First-principles data

Q: What does r2SCAN+D3(BJ) give for TiTeHI (R3m, rhombohedral)?
A: The lowest optical phonon at the zone centre (negative if imaginary) is 91.93 cm⁻¹.

Q: What does PBEsol give for Na2LiRhCl6 (R3, rhombohedral)?
A: The lowest optical phonon at the zone centre (negative if imaginary) is 58.66 cm⁻¹, the mean electronic relative permittivity is 3.119, the long-wavelength refractive index (mean over directions) is 1.766 and the birefringence (extraordinary less ordinary index) is -0.149.

Q: What does r2SCAN+D3(BJ) give for LaH2I (P-3m1, trigonal) (+1.8% shear, axes [11-20] and [0001])?
A: The lowest optical phonon at the zone centre (negative if imaginary) is 34.45 cm⁻¹.

Task: estimate the PBEsol result for antiperovskite Mg3NAs.
Answer: lowest optical phonon at the zone centre (negative if imaginary) 141.7 cm⁻¹

Q: What does r2SCAN give for CrB-type tantalum monoboride ((001) plane strained biaxially by +0.8%)?
A: The lowest optical phonon at the zone centre (negative if imaginary) is 163.4 cm⁻¹.

Task: estimate the HSE06 result for Zr3P4 (I-43d, cubic).
Answer: lowest optical phonon at the zone centre (negative if imaginary) 123.0 cm⁻¹

Q: What does SG4 give for stannite Cu2ZnGeSe4 (I-42m) (-3.6% uniaxial strain along [100])?
A: The lowest optical phonon at the zone centre (negative if imaginary) is 51.08 cm⁻¹.

In experiments on unstrained Cu2ZnSnSe4 (I-4), the thermal conductivity is 3.2 W/(m K).
Task: estimate the PBEsol result for kesterite copper zinc tin selenide (-3% [001] uniaxial strain).
Answer: lowest optical phonon at the zone centre (negative if imaginary) 55.88 cm⁻¹, mean lattice thermal conductivity at 300 K 7.126 W/(m K), lattice thermal conductivity across the c axis at 300 K 7.264 W/(m K), lattice thermal conductivity along the c axis at 300 K 6.849 W/(m K) and mean lattice thermal conductivity at 300 K with a single isotope of each element 7.219 W/(m K)

Task: estimate the HSE06 result for TiNbC2 (R3m) (on the lattice of TiCrC2).
Answer: lowest optical phonon at the zone centre (negative if imaginary) 272.3 cm⁻¹

Task: estimate the PET-MAD-S 1.6 (machine-learned potential) result for Ti2CN4 (P-3m1, trigonal).
Answer: lowest optical phonon at the zone centre (negative if imaginary) 163.2 cm⁻¹

Task: estimate the rVV10 result for CdPbSSe (P-6m2, hexagonal) (with the lattice vectors of MgPbSSe).
Answer: lowest optical phonon at the zone centre (negative if imaginary) 35.69 cm⁻¹

Task: estimate the LDA result for rock-salt scandium monosulphide (Fm-3m, cubic) (+3.6% [110] uniaxial strain).
Answer: lowest optical phonon at the zone centre (negative if imaginary) 322.8 cm⁻¹

Task: estimate the MACE-MPA-0 (machine-learned potential) result for Pt8SnGe (C2/m).
Answer: lowest optical phonon at the zone centre (negative if imaginary) 49.35 cm⁻¹

Q: What does optPBE-vdW give for BeCdSeTe (Pmm2) (+1.5% biaxial strain in the (100) plane)?
A: The lowest optical phonon at the zone centre (negative if imaginary) is 63.01 cm⁻¹.

Task: estimate the r2SCAN+rVV10 result for W2TiMoSe8 (Pmm2, orthorhombic) (+0.75% shear, axes [010] and [100]).
Answer: lowest optical phonon at the zone centre (negative if imaginary) 21.86 cm⁻¹

Task: estimate the HSE06 result for hexagonal iron monogermanide (P6/mmm, hexagonal) (-3.6% [1-100] uniaxial strain).
Answer: lowest optical phonon at the zone centre (negative if imaginary) 94.80 cm⁻¹

Task: estimate the SevenNet-0 (machine-learned potential) result for Zn2BiSbO6 (R-3, rhombohedral).
Answer: lowest optical phonon at the zone centre (negative if imaginary) 21.89 cm⁻¹

Task: estimate the vdW-DF-C09 result for AgInSTe (Cc, monoclinic).
Answer: lowest optical phonon at the zone centre (negative if imaginary) 12.77 cm⁻¹

Task: estimate the PBEsol result for KNaZn2Sb2 (P-3m1).
Answer: lowest optical phonon at the zone centre (negative if imaginary) 42.60 cm⁻¹

Task: estimate the PET-MAD-S 1.6 (machine-learned potential) result for BaIn2PbCl6 (R3) (on the lattice of SrIn2PbCl6).
Answer: lowest optical phonon at the zone centre (negative if imaginary) 24.19 cm⁻¹

Task: estimate the PBEsol result for ScInN2 (I41/amd) (at 7.5 GPa).
Answer: lowest optical phonon at the zone centre (negative if imaginary) 145.5 cm⁻¹, mean lattice thermal conductivity at 300 K 16.84 W/(m K), lattice thermal conductivity across the c axis at 300 K 17.44 W/(m K), lattice thermal conductivity along the c axis at 300 K 15.64 W/(m K) and mean lattice thermal conductivity at 300 K with a single isotope of each element 16.85 W/(m K)

Q: What does MACE-MPA-0 (machine-learned potential) give for In3AuSb4 (I-42m, tetragonal) (with the lattice vectors of In3GaSb4)?
A: The lowest optical phonon at the zone centre (negative if imaginary) is 40.40 cm⁻¹.

Task: estimate the PBEsol result for L12 TiCo3 (Pm-3m) (+1.5% biaxial strain in the (001) plane, other dimensions held).
Answer: lowest optical phonon at the zone centre (negative if imaginary) 176.8 cm⁻¹

Task: estimate the rVV10 result for selenium(IV) oxide (SeO2) (P42/mbc, tetragonal) ((001) plane strained biaxially by -1%).
Answer: lowest optical phonon at the zone centre (negative if imaginary) 18.86 cm⁻¹